Task: estimate the transition-state theory on r2SCAN+rVV10 result for tricarbonyl(trimethylenemethane)ruthenium adsorbed on a full inhibitor layer of acetylacetone (enol) (bound by Hacac + OH* → C5H7O2* + H2O; 2.8 per nm²) on OH-terminated wz-CoO(0001), 5.7 bridge-bonded OH per nm², a model for cobalt's native oxide (1.40 nm² supercell) (remark: not checked against measurements; with estimated vibrations).
Answer: Arrhenius E_a for molecular desorption at 250 °C 0.48 eV, log10 of the attempt frequency for molecular desorption in s⁻¹ at 250 °C 17.6, log10 of the molecular desorption rate constant in s⁻¹ at 150 °C 11.8 and log10 of the molecular desorption rate constant in s⁻¹ at 250 °C 12.9

Q: What does transition-state theory on HSE06-D3(BJ)//r2SCAN+rVV10 give for (ethylcyclopentadienyl)(pyrrolyl)ruthenium adsorbed on amorphous SiO2 with 4.1 OH per nm² (1.45 nm² cell) (remark: not checked against measurements; one patch of a glass that a learned potential made; the slab has a lower form)?
A: The Arrhenius E_a for molecular desorption at 250 °C is 1.54 eV, the log10 of the molecular desorption rate constant in s⁻¹ at 150 °C is 0.4, the log10 of the molecular desorption rate constant in s⁻¹ at 250 °C is 3.9, the log10 of the molecular desorption rate constant in s⁻¹ at 350 °C is 6.3 and the log10 of the molecular desorption rate constant in s⁻¹ at 450 °C is 8.0.